First-principles data

α-cristobalite SiO2(101) slab bearing 4.9 single silanols (≡Si-OH) per square nanometer of surface, band of the Si-O stretch of O bonded to Mo and Si (mixed with the bend of OH bonded to Si; one mode per cell) at the reacting site after the step O-H* + Mo(NMe2)4 → O-Mo(NMe2)3* + HNMe2, 1.6 nm² cell | r2SCAN+rVV10 (remark: such values missed their lab check in r2SCAN+rVV10; the product may have lower forms) | harmonic wavenumber 1060 cm-1